Calculated properties

aqueous [Pb(NO3)(H2O)4]⁺, roughly square pyramidal, singlet, ligand bound by 1 O; ligand, in any protonation state: nitrate
functional: B3LYP-D4/C-PCM with no outer waters
highest harmonic wavenumber: 3822 cm-1